Computed values

Q: What does RPBE ΔSCF on r2SCAN+rVV10 geometries give for a C atom (bonded to 2 H, O and C; one of 2 alike) of gaseous diethyl ether (Et2O) (isolated gas-phase molecule)?
A: The C 1s ionization potential (IP, relative to vacuum, aligned to one experimental line) is 291.90 eV and the EB(C 1s) − EB(C 1s of C bonded to 4 H in gas-phase CH₄) is 1.06 eV.

Task: estimate the r2SCAN + Landauer transport result for the bcc Mo(110) / about 10 Å of melt-quenched TaN / bcc Mo(110) junction (mean of 3 small samples, listed from the bottom up, close-packed rows parallel) (remark: this method missed its lab check on sharp joins of pure metals; a learned potential made the glass).
Answer: resistance-area product 3.71 fΩ m²

Task: estimate the transition-state theory on r2SCAN+rVV10 result for the reaction BuSH → SBu* + H* (by S-H scission; BuSH = butanethiol) on H-terminated Ge(100)-(2×1), one H per surface dimer atom (supercell area 1.28 nm², p_gas = 10 Pa) (remark: this method missed its lab check on sticking probabilities; the product can fall back, so it assumes a further step that takes 1 s).
Answer: log10 of the net turnover frequency in s⁻¹ at 150 °C, neglecting competing reactions -12.3, log10 of the net turnover frequency in s⁻¹ at 250 °C, neglecting competing reactions -10.2, log10 of the net turnover frequency in s⁻¹ at 350 °C, neglecting competing reactions -10.4 and log10 of the net turnover frequency in s⁻¹ at 450 °C, neglecting competing reactions -10.8

Q: What does GGA-PBEsol give for a 2-atom Zn cluster on W(110) (unreacted with the surface) (remark: the same calculation in r2SCAN+rVV10 missed its lab check)?
A: The energy of the heaped or upright form less the flat-lying form is 1.37 eV.

Task: estimate the RPBE//rev-vdW-DF2 result for the reaction Al(N(CH3)2)3* + NiCl2* → Al(N(CH3)2)3Cl* + NiCl* on Al/Ni-terminated NiAl(110) (remark: only an estimate, as no saddle converged).
Answer: Ea relative to separately adsorbed reactants 1.01 eV

Task: estimate the HSE06 ΔSCF on r2SCAN+rVV10 geometries result for an N atom (in C6H18HfN3; bonded to 2 C and Hf) of the adsorbed product of the step O-H* + Hf(NMe2)4 → O-Hf(NMe2)3* + HNMe2 on surface-hydroxylated m-ZrO₂(1̄11) (4.5 OH_br/nm²) (adsorbate coverage of 0.75 per nm²) (remark: its lab check passed, but had no case like this; the product may have lower forms).
Answer: N 1s core-electron binding energy (CEBE) from the adsorbate-free substrate's vacuum level on a scale anchored to one measured line 402.27 eV

Task: estimate the transition-state theory on ωB97M-V//r2SCAN+rVV10 result for the reaction Ru(dmbd)(CO)3 → Ru(dmbd)(CO)2* + CO (Ru(dmbd)(CO)3 = tricarbonyl(2,3-dimethylbutadiene)ruthenium) on a-Si₃N₄ surface bearing 4.3 NH₂ groups and 4.3 NH groups per nm² (supercell area 1.16 nm², p_gas = 10 Pa) (remark: r2SCAN+rVV10 missed its lab check on sticking probabilities; its edge-sharing tetrahedra may be unusually reactive; one patch of a glass that a learned potential made; the slab has a lower form).
Answer: activation energy of the reaction from the adsorbed state, from the local Arrhenius slope at 250 °C 2.05 eV, log10[k(250 °C)/s⁻¹] for the adsorbed precursor state reacting -6.1, log kb (base 10, backward reaction, s⁻¹) at 250 °C -0.9 and log10 of the reaction probability at 250 °C -17.0

Q: What does B2GP-PLYP-D3(BJ)//ωB97X-D3(BJ) give for the gas-phase ion-pair formation e⁻ + SiEt(NMe2)3 → SiEt(NMe2)2⁺ + NMe2⁻ + e⁻ (remark: not checked against measurements)?
A: The 0 K thermochemical limit for the reaction is 8.69 eV.